Simulation summary

Formula; Symmetry; Case; Functional; Remark; Result
(112̄0) trigonal Al₂GaAs₃ surface; P3m1; 8.0 Å thick film; PBEsol+D3(BJ); doubtful: it includes the strain energy of another functional's geometry; surface energy γ 1.03 J/m2
D024 ZrPd3; P63/mmc; (10-11) surface, 9.7 Å film; DFT (PBEsol); -; work function φ 4.21 eV
CeMo2CSi2; P4/mmm; Al substituting for Si, 1 in 8; BEEF-vdW; -; substitutional energy 0.58 eV
trigonal VW₃S₄Te₄; P3m1; As_Te (site 2 of 4), 1 out of 16; rVV10; -; "density of states within about 0.4 eV of the Fermi energy 0.276 states/eV per atom; spin polarization near the Fermi level -6.85 %; net spin magnetisation per cell 3.542 Bohr magnetons; maximum local spin moment 0.786 Bohr magnetons"
monoclinic MnBa₂B₂O₆; C2/m; -; HSE06 hybrid DFT; not the ground state; "lattice parameter a 9.511 angstrom; unit cell dimension b 5.324 angstrom; c-axis length 6.460 angstrom; volumetric mass density 5.162 g cm⁻³; mean nearest-neighbour (NN) spacing 1.699 angstrom; β (conventional cell) 118.4 °"
monoclinic Zr₇LaSi₄; C2; intermediate pair; PET-OMAD-S (machine-learned potential); -; binding energy Eb of the defect pair (negative for attraction) -0.186 eV
triclinic SiAsS; P1̄; free-standing 2D crystal, 4L; HSE06+D3; doubtful: the cell may not be fully relaxed; "thickness t measured between outermost atomic centres 19.20 angstrom; mean spacing of neighbouring layers 5.476 angstrom"
orthorhombic W₆Ta₅Hf; Immm; -; DFT (PBEsol); without LO-TO splitting; highest optical phonon frequency at Γ 192 cm⁻¹